1. Fe2Co2Al7 [C2/m]: r2SCAN mean Bader basin volume V_Bader of Fe 23.8 Å^3, mean Bader basin volume V_Bader of Co 21.3 Å^3, mean Bader basin volume V_Bader of Al 7.9 Å^3
2. Zr2InSb2 [P4/mbm]: r2SCAN mean Bader basin volume V_Bader of Zr 16.2 Å^3, mean Bader basin volume V_Bader of In 26.6 Å^3, mean Bader basin volume V_Bader of Sb 30.5 Å^3
3. tetragonal Hf₂NiPt₉ [P4/mmm, #123]: r2SCAN mean Bader basin volume V_Bader of Hf 11.2 Å^3, mean Bader basin volume V_Bader of Ni 10.4 Å^3, mean Bader basin volume V_Bader of Pt 17.1 Å^3
4. tetragonal Ba₂CuOsO₆ [I4/mmm, #139]: r2SCAN+U mean Bader basin volume V_Bader of Ba 21.1 Å^3, mean Bader basin volume V_Bader of Cu 9.1 Å^3, mean Bader basin volume V_Bader of Os 9.8 Å^3, mean Bader basin volume V_Bader of O 12.0 Å^3
5. TmFe4Ge2 [P42/mnm]: r2SCAN mean Bader basin volume V_Bader of Tm 15.4 Å^3, mean Bader basin volume V_Bader of Fe 13.0 Å^3, mean Bader basin volume V_Bader of Ge 18.5 Å^3
6. tetragonal Ca₂CuSn [P4/mmm, #123]: r2SCAN mean Bader basin volume V_Bader of Ca 14.9 Å^3, mean Bader basin volume V_Bader of Cu 30.0 Å^3, mean Bader basin volume V_Bader of Sn 39.8 Å^3
7. cubic ScMgPdAl [F4̄3m, #216]: r2SCAN mean Bader basin volume V_Bader of Sc 11.8 Å^3, mean Bader basin volume V_Bader of Mg 6.2 Å^3, mean Bader basin volume V_Bader of Pd 30.2 Å^3, mean Bader basin volume V_Bader of Al 19.8 Å^3
8. monoclinic Fr₃ScO₃ [C2/m, #12]: r2SCAN+rVV10 mean Bader basin volume V_Bader of Fr 37.5 Å^3, mean Bader basin volume V_Bader of Sc 10.2 Å^3, mean Bader basin volume V_Bader of O 19.6 Å^3
9. cubic Ra₂NiNpO₆ [Fm3̄m, #225]: r2SCAN+U mean Bader basin volume V_Bader of Ra 24.6 Å^3, mean Bader basin volume V_Bader of Ni 9.3 Å^3, mean Bader basin volume V_Bader of Np 13.4 Å^3, mean Bader basin volume V_Bader of O 12.9 Å^3
10. Ag2Hg2Te3O12 [P21/c]: r2SCAN mean Bader basin volume V_Bader of Ag 19.2 Å^3, mean Bader basin volume V_Bader of Hg 20.7 Å^3, mean Bader basin volume V_Bader of Te 8.7 Å^3, mean Bader basin volume V_Bader of O 13.2 Å^3
11. Ba3AsOCl [P21/m]: r2SCAN+rVV10 mean Bader basin volume V_Bader of Ba 29.5 Å^3, mean Bader basin volume V_Bader of As 44.2 Å^3, mean Bader basin volume V_Bader of O 18.4 Å^3, mean Bader basin volume V_Bader of Cl 38.6 Å^3
12. monoclinic Rb₃AgPu₂Se₆ [C2/m, #12]: r2SCAN+rVV10 mean Bader basin volume V_Bader of Rb 28.1 Å^3, mean Bader basin volume V_Bader of Ag 21.5 Å^3, mean Bader basin volume V_Bader of Pu 20.2 Å^3, mean Bader basin volume V_Bader of Se 35.8 Å^3
13. monoclinic RbTlO [C2/m, #12]: r2SCAN+rVV10 mean Bader basin volume V_Bader of Rb 26.6 Å^3, mean Bader basin volume V_Bader of Tl 32.9 Å^3, mean Bader basin volume V_Bader of O 14.9 Å^3
14. Mn2Pt9Cu [P4/mmm]: r2SCAN mean Bader basin volume V_Bader of Mn 9.5 Å^3, mean Bader basin volume V_Bader of Pt 16.5 Å^3, mean Bader basin volume V_Bader of Cu 10.0 Å^3
15. CuSnVS4 [Imma]: r2SCAN mean Bader basin volume V_Bader of Cu 14.3 Å^3, mean Bader basin volume V_Bader of Sn 14.5 Å^3, mean Bader basin volume V_Bader of V 9.9 Å^3, mean Bader basin volume V_Bader of S 23.7 Å^3
16. cubic CsNa₄Cu₃F₁₂ [Im3̄, #204]: r2SCAN mean Bader basin volume V_Bader of Cs 29.7 Å^3, mean Bader basin volume V_Bader of Na 7.9 Å^3, mean Bader basin volume V_Bader of Cu 10.8 Å^3, mean Bader basin volume V_Bader of F 14.8 Å^3